First-principles data

Formula & Symmetry & System & Theory & Remark & Result \\
\hline
CdO & Fm-3m & +1.2% biaxial strain in the (001) plane & DFT (PBEsol) & - & density of states N(E) averaged over approximately E_F ± 0.2 eV 0.207 states/eV per atom; average Fermi velocity 2.275 10⁵ m/s; ΔE vs. the undeformed cell 2.248 meV per atom; average of the two in-plane principal stresses (tension taken as positive) 2.361 GPa \\
V6AlGe & Amm2 & - & HISS & - & density of states N(E) averaged over approximately E_F ± 0.2 eV 0.398 states/eV per atom \\
HfNb2N & P4/nmm & +3% biaxial strain in the (001) plane & hybrid DFT (HSE06) & doubtful: the average over energy may be far from the value at the Fermi level itself, and can even change the other way & density of states N(E) averaged over approximately E_F ± 0.2 eV 0.548 states/eV per atom \\
NaIr2 & Fd-3m & on the lattice of NaPt2 & HISS & - & density of states N(E) averaged over approximately E_F ± 0.2 eV 0.447 states/eV per atom \\
La4Pd2Zn2BC & I4/mmm & - & r²SCAN+SOC & - & density of states N(E) averaged over approximately E_F ± 0.2 eV 0.582 states/eV per atom \\
MoMn2Si & Fm-3m & - & DFT (r2SCAN) & - & density of states N(E) averaged over approximately E_F ± 0.2 eV 0.489 states/eV per atom; average Fermi velocity 2.192 10⁵ m/s; polycrystalline shear modulus in the Voigt-Reuss-Hill approximation 141.3 GPa; modulus of elasticity (Hill average) 363.9 GPa; elastic stiffness coefficient c11 472.3 GPa; elastic stiffness coefficient c12 191.1 GPa \\
TbY2AuZn2 & P-3m1 & - & HSE12 & - & density of states N(E) averaged over approximately E_F ± 0.2 eV 0.523 states/eV per atom; spin polarization around the Fermi energy -2.27 %; maximum spin magnetic moment on a single atom 6.156 μ_B \\
Co4GaAlSn2 & Pmmm & - & DFT-LDA & - & density of states N(E) averaged over approximately E_F ± 0.2 eV 0.676 states/eV per atom; spin polarization around the Fermi energy -11.75 %; maximum spin magnetic moment on a single atom 0.494 μ_B \\
LaIr5Al2 & I4/mmm & - & SCAN & - & density of states N(E) averaged over approximately E_F ± 0.2 eV 0.490 states/eV per atom \\
LaCoGa5 & P4/mmm & - & DFT (PBEsol) & - & density of states N(E) averaged over approximately E_F ± 0.2 eV 0.346 states/eV per atom \\
WRh3 & P63/mmc & - & optB86b-vdW & - & density of states N(E) averaged over approximately E_F ± 0.2 eV 0.760 states/eV per atom \\
Cu7Al & Fm-3m & - & DFT (PBEsol) & - & density of states N(E) averaged over approximately E_F ± 0.2 eV 0.267 states/eV per atom \\
Zr4PdAg & Cmmm & on the lattice of Zr4PdCu & DFT (r2SCAN) & - & density of states N(E) averaged over approximately E_F ± 0.2 eV 0.523 states/eV per atom; orientationally averaged unscreened plasma frequency 3.746 eV; direction-averaged ρλ 19.27 10⁻¹⁶ Ω m² \\
LuCuSi & P63mc & +2% biaxial strain in the (0001) plane & DFT-LDA & - & density of states N(E) averaged over approximately E_F ± 0.2 eV 0.162 states/eV per atom; ΔE vs. the undeformed cell 9.200 meV per atom; average of the two in-plane principal stresses (tension taken as positive) 4.681 GPa \\
NbWRuC3 & Amm2 & - & DFT (r2SCAN) & - & density of states N(E) averaged over approximately E_F ± 0.2 eV 0.272 states/eV per atom; orientationally averaged unscreened plasma frequency 3.005 eV; direction-averaged ρλ 20.81 10⁻¹⁶ Ω m² \\
SiGe & R3 & - & DFT (r2SCAN) & - & density of states N(E) averaged over approximately E_F ± 0.2 eV 0.073 states/eV per atom \\